First-principles data

Compound  Symmetry  Method  Result
SrCoGe2  Cmcm, #63  DFT (r2SCAN)  plasma frequency 3.33 eV; rms Fermi velocity 4.17 ×10⁵ m/s; resistivity times mean free path 20.0 ×10⁻¹⁶ Ω m²; lowest plasma frequency 1.76 eV; highest plasma frequency 4.50 eV; resistivity times mean free path along best axis 11.5 ×10⁻¹⁶ Ω m²
ZnMn2CrO6  P1, #1  hybrid DFT (HSE06)  calculated least direct gap 1.21 eV
Tl2PuI2Br4  Immm, #71  r2SCAN+rVV10  electron mass (along c) 9.0 m_e; electron mass (along b) 22 m_e; electron mass (along a) 24 m_e
ReTe2Cl12  P-1, #2  r2SCAN+rVV10  bulk modulus 15 GPa